Computed values

r2SCAN run on rhombohedral BiFeO3 (R3c), at 2 GPa finished: calculated smallest direct gap = 1.869 eV
PBE+U run on Mn2SbFeO6 (P21/c) finished: volume = 11.2 Å³/atom
PW91 run on L12 Fe3Ni (Pm-3m), at 3 GPa finished: net magnetic moment = 2.05 μB/atom
PBE run on zirconium manganese telluride Zr6MnTe2 (P-62m, hexagonal), +3% biaxial strain in the (10-10) plane, other dimensions held finished: mean distance to the nearest neighbour = 2.873 Å, shortest distance from Zr to its first shell of neighbours = 2.659 Å, longest distance from Zr to its first shell of neighbours = 3.747 Å
PBEsol run on intermetallic SrTiNi2Bi2 (R3m, rhombohedral), +0.8% biaxial strain in the (0001) plane finished: strain normal to the (0001) plane = -0.848 %
LDA run on double perovskite Sr2ZnWO6 (P21/c, monoclinic), -1% biaxial strain in the (001) plane finished: longest distance from O to its first shell of neighbours = 2.090 Å, strain normal to the (001) plane = 1.205 %
r2SCAN run on tungsten titanium oxide WTiO4 (P-6m2, hexagonal), on the lattice of WMoO4 (remark: doubtful) finished: density of states within about 0.2 eV of the Fermi level = 0.139 states/eV per atom
SevenNet-l3i5 (machine-learned potential) run on Os2BSb (P21, monoclinic) (remark: doubtful: it relaxed to a cell whose proportions differ from the given one's by over 8%; without LO-TO splitting) finished: highest zone-center phonon frequency = 662 cm-1
PBEsol run on aluminum gallium nitride AlGa2N3 (Cmc21, orthorhombic), +3.6% uniaxial strain along [010], other dimensions held finished: lowest optical phonon at the zone centre (negative if imaginary) = 151.2 cm⁻¹, mean electronic relative permittivity = 5.484, long-wavelength refractive index (mean over directions) = 2.342
HSE06@PBE run on ordered MgGa0.5Al1.5O4 (C2/m, monoclinic) finished: calculated band gap = 5.54 eV
PBE+D3(BJ) run on zinc tin oxide ZnSn3O4 (P4mm, tetragonal) finished: volume = 17.2 Å³/atom
HSE06 run on tin selenide SnSe, freestanding sheet finished: calculated smallest direct gap = 1.201 eV
PBE run on Sb2SSeTe, freestanding sheet, +3% biaxial strain in its plane finished: mean distance to the nearest neighbour = 2.906 Å, height between the outermost atoms = 6.673 Å, shortest distance from Te to its first shell of neighbours = 3.009 Å, longest distance from Te to its first shell of neighbours = 3.009 Å
LDA run on lead titanium vanadium oxide Pb2TiVO6 (P4/mmm, tetragonal) finished: volume = 11.4 Å³/atom
rSCAN run on Sr2MnO3Cl (P4/nmm, tetragonal), no spin finished: density of states within about 0.4 eV of the Fermi level = 0.686 states/eV per atom
PBEsol run on scandium gallium oxide ScGa3O6 (Cm, monoclinic) finished: lattice constant a = 11.13 Å, lattice constant b = 3.049 Å, lattice constant c = 6.459 Å, density = 5.510 g/cm³, mean distance to the nearest neighbour = 1.921 Å, β of the conventional cell = 105.8 °